Calculated properties

We ran DD-PBE0 on HSE06 geometries on the Al–Al complex (Al_Si–Al_Si) in diamond cubic silicon (charge -1, spin 1/2, about D3d symmetry, nucleus: Si with 4 Si at 2.35 to 2.36 Å, 7.59 Å from the atom with the most spin, mean of 6 alike) and found that its Voronoi spin population of the atom is 0.006 electrons.